Calculated properties

With ωB97X-D3(BJ), we obtain for the gas-phase reaction TaBr$_5$ + CH$_3$SH → Ta(CH$_3$S)Br$_4$ + HBr a newly formed Ta–S bond distance in product 1 of 2.33 Å, a Mayer bond order (MBO) of the newly formed Ta–S bond in the first product of 1.34, a Hirshfeld charge of Ta in the first product of 0.46 e, a distance between the newly bonded H and Br atoms in the second product of 1.42 Å and a MBO(H–Br) for the new bond in the second product of 0.99.